BaHf(BO3)2 (space group R-3c)
functional: DD-r2SCANH with spin-orbit coupling
calculated Eg: 8.36 eV

orthorhombic Sr₂ScGaSe₅ (strontium scandium gallium selenide) (space group Cmc2₁)
functional: r²SCAN
enthalpy of formation: -1.82 eV atom⁻¹

orthorhombic ScPtGa₂ intermetallic (space group Cmcm), (112)-oriented surface
functional: r²SCAN
workfunction: 4.22 eV

BaPdPtTlIn (space group P4/nmm), (112) surface
functional: r²SCAN
γ_surf: 0.69 J/m²